DFT results

Formula; Symmetry; Theory; Result
Sc2O; I41/amd; r2SCAN; "density ρ 3.78 g/cm³; decomposition energy (negative if stable) 0 meV per atom; cohesive energy of the solid 5.77 eV/atom; density of states at the Fermi energy 0.50 per eV per atom"
MgZnSi2P4; I-4; r2SCAN; "density ρ 2.82 g/cm³; decomposition energy (negative if stable) 16 meV per atom; cohesive energy of the solid 3.71 eV/atom"
Li3Mg4Ni; P4/mmm; r2SCAN; "density ρ 2.01 g/cm³; decomposition energy (negative if stable) 26 meV per atom; cohesive energy of the solid 2.08 eV/atom; density of states at the Fermi energy 0.44 per eV per atom"
BaRhCu2; R3m; r2SCAN; "density ρ 7.00 g/cm³; decomposition energy (negative if stable) -3 meV per atom; cohesive energy of the solid 3.94 eV/atom; density of states at the Fermi energy 0.45 per eV per atom"
Ag3PSe4; Pmn21; r²SCAN+rVV10; "density ρ 5.86 g/cm³; decomposition energy (negative if stable) 15 meV per atom; cohesive energy of the solid 3.12 eV/atom"
W3TeO12; P1; r2SCAN; "density ρ 7.16 g/cm³; decomposition energy (negative if stable) 15 meV per atom; cohesive energy of the solid 5.72 eV/atom"
V6GeC3; P21/m; r2SCAN; "density ρ 6.24 g/cm³; decomposition energy (negative if stable) 77 meV per atom; cohesive energy of the solid 5.98 eV/atom; density of states at the Fermi energy 0.55 per eV per atom"
PbTi(BO3)2; R-3; r2SCAN; "density ρ 5.42 g/cm³; decomposition energy (negative if stable) 12 meV per atom; cohesive energy of the solid 6.27 eV/atom"
YBiV2O8; I-4m2; r2SCAN; "density ρ 5.29 g/cm³; decomposition energy (negative if stable) 5 meV per atom; cohesive energy of the solid 5.91 eV/atom"
Sr2LaFe2O7; I4/mmm; r2SCAN; "density ρ 5.90 g/cm³; decomposition energy (negative if stable) 7 meV per atom; cohesive energy of the solid 5.69 eV/atom"
Cu2HgSiTe3S; Cm; r²SCAN+rVV10; "density ρ 6.34 g/cm³; decomposition energy (negative if stable) 45 meV per atom; cohesive energy of the solid 3.25 eV/atom"
CdGa4Sb4Se; Cm; r2SCAN; "density ρ 5.51 g/cm³; decomposition energy (negative if stable) 26 meV per atom; cohesive energy of the solid 2.83 eV/atom"
CaLaAlO4; I4mm; r2SCAN; "density ρ 5.30 g/cm³; decomposition energy (negative if stable) 29 meV per atom; cohesive energy of the solid 6.47 eV/atom"
Hf7B6CN2; Cmmm; r2SCAN; "density ρ 12.32 g/cm³; decomposition energy (negative if stable) 47 meV per atom; cohesive energy of the solid 7.38 eV/atom; density of states at the Fermi energy 0.26 per eV per atom"
CaCuN; P42/mmc; r²SCAN+rVV10; "density ρ 4.34 g/cm³; decomposition energy (negative if stable) -56 meV per atom; cohesive energy of the solid 4.40 eV/atom"
TaMo2; I4/mmm; optB86b-vdW; "density ρ 12.71 g/cm³; decomposition energy (negative if stable) -7 meV per atom; density of states at the Fermi energy 0.40 per eV per atom"
Zn3Al2S6; Cm; r2SCAN; "density ρ 3.23 g/cm³; decomposition energy (negative if stable) 25 meV per atom; cohesive energy of the solid 3.76 eV/atom"
GaOF; Pmn21; r2SCAN; "density ρ 5.51 g/cm³; decomposition energy (negative if stable) 36 meV per atom; cohesive energy of the solid 4.56 eV/atom"
6H-Ba3FeRu2O9; -; r2SCAN; "density ρ 6.71 g/cm³; decomposition energy (negative if stable) -13 meV per atom; cohesive energy of the solid 5.42 eV/atom; density of states at the Fermi energy 0.20 per eV per atom"
InSn2S4; Cmmm; r²SCAN+rVV10; "density ρ 4.78 g/cm³; decomposition energy (negative if stable) 56 meV per atom; cohesive energy of the solid 3.66 eV/atom; density of states at the Fermi energy 0.25 per eV per atom"
ZrOTe; P4/nmm; r²SCAN+D3; density ρ 6.56 g/cm³
HfNbSn; Cmce; r2SCAN; "density ρ 10.36 g/cm³; decomposition energy (negative if stable) -3 meV per atom; cohesive energy of the solid 5.70 eV/atom; density of states at the Fermi energy 0.43 per eV per atom"
Zr3SnO; Cmcm; r2SCAN; "density ρ 7.45 g/cm³; decomposition energy (negative if stable) 98 meV per atom; cohesive energy of the solid 6.05 eV/atom; density of states at the Fermi energy 0.56 per eV per atom"
Cu2HfGa; P63/mmc; PBEsol; "density ρ 10.65 g/cm³; decomposition energy (negative if stable) 12 meV per atom; density of states at the Fermi energy 0.39 per eV per atom"